1. Np2Tl3NaTe6 (#12): r²SCAN+rVV10 magnetic moment 0.0 μ_B/atom
2. Sn3GaTi5 (#193): r²SCAN magnetic moment 0.0 μ_B/atom